near-interfacial C DB (three back bonds to Si) with added H in a stack of SiO2 on {0001}-oriented 4H-SiC, 0.9 Å into the 4H-SiC from interface 2, the C face, (000-1), of 4H-SiC against SiO2 by HSE06 (remark: one site in one model; a lower structure may be missing; this method missed its lab check) => binding energy (positive if bound) relative to interstitial H 7.0 Å into the 4H-SiC (Fermi level at the VBM of 4H-SiC) 2.66 eV, binding energy (positive if bound) relative to interstitial H 7.0 Å into the 4H-SiC (Fermi level at mid-gap of 4H-SiC) 4.23 eV, binding energy (positive if bound) relative to interstitial H 7.0 Å into the 4H-SiC (Fermi level at the CBM of 4H-SiC) 1.84 eV